Calculated properties

Q: What does HSE06 give for CsBeF<sub>3</sub> (Pnma, #62)?
A: The calculated electronic band gap is 8.69 eV.